DFT results

Li2ClF (P4/mmm), (110) surface, 21.2 Å film by DFT-LDA => conduction band minimum below the vacuum level 1.34 eV
hexagonal LiI (P6<sub>3</sub>mc), (10-10) surface, film 15.8 angstroms in thickness by PBE+D2 => conduction band minimum below the vacuum level 2.21 eV [expt.: LiI (Fm-3m): electron affinity 1.4 eV]
CdI2-type HfS<sub>2</sub>, 2D slab, 4 monolayers by SCAN => conduction band minimum below the vacuum level 5.26 eV
monoclinic GaAlAs<sub>2</sub> (Cm), (0 1 0) surface, film 9.9 angstroms in thickness by AM05 => conduction band minimum below the vacuum level 3.69 eV
NbWReS6 (Cm), sheet, 2 layers by DFT-LDA (remark: doubtful) => conduction band minimum below the vacuum level 4.61 eV
monoclinic AsSbSTe<sub>2</sub> (C2/m), (0 1 0) surface, film 4.0 angstroms in thickness by GGA-PBE => conduction band minimum below the vacuum level 3.80 eV
GeSb<sub>2</sub>S<sub>4</sub>, neutral vacancy on the Ge sublattice in a sheet, 28-atom simulation cell by rev-vdW-DF2 (remark: doubtful) => conduction band minimum below the vacuum level 5.79 eV
monoclinic Sb<sub>4</sub>Te<sub>3</sub>Se<sub>3</sub> (Cm), (0 1 0) surface, film 6.2 angstroms in thickness by DFT-LDA => conduction band minimum below the vacuum level 4.50 eV
Sn3ZnO4 (Amm2), sheet, 2 layers by HSE06@PBE (remark: doubtful) => conduction band minimum below the vacuum level 3.37 eV
orthorhombic Ge<sub>2</sub>N<sub>2</sub>O (Cmc2<sub>1</sub>), (0 1 0) surface, film 11.7 angstroms in thickness by DFT-LDA => conduction band minimum below the vacuum level 5.26 eV
monoclinic Ge<sub>2</sub>STe (Cm), (0 1 0) surface, film 10.0 angstroms in thickness by DFT-LDA => conduction band minimum below the vacuum level 4.23 eV
monoclinic Mo<sub>2</sub>S<sub>3</sub>Se (C2/m), 2D slab, number of layers: 1 by DFT-LDA (remark: doubtful) => conduction band minimum below the vacuum level 3.85 eV
rhombohedral SnGeSeTe (R3m), (11-20) surface, film 8.4 angstroms in thickness by WC => conduction band minimum below the vacuum level 4.05 eV
BN, neutral vacancy on the B sublattice in a sheet, biaxial strain ε<sub>∥</sub> = +1.6%, cell size 32 atoms by GGA-PBEsol => conduction band minimum below the vacuum level 5.87 eV
trigonal SnSi<sub>3</sub> (P3m1), (11-20) surface, H-capped slab of thickness 8.0 Å by HSEsol => conduction band minimum below the vacuum level 3.07 eV
rhombohedral Al<sub>2</sub>Ga<sub>2</sub>Sb<sub>3</sub>As (R3m), (11-20) surface, film 4.3 angstroms in thickness by GGA-PBE => conduction band minimum below the vacuum level 3.71 eV